Calculated properties

[HSE06 on r²SCAN geometries] amorphous gallium zinc oxide with an atomic Ga:Zn ratio of 5:1, O atom (bonded to 3 Ga; 3.49 Å from the defect) at interstitial H (charge -1; as a hydroxyl; nearest metals Ga at 2.3 Å, Ga at 2.4 Å, Ga at 2.6 Å, Zn at 2.7 Å and Ga at 3.1 Å) (remark: such values missed their lab check; a learned potential made the glass; metals trap two of the electrons): ¹⁷O NMR quadrupolar coupling parameter C_Q = 5.28 MHz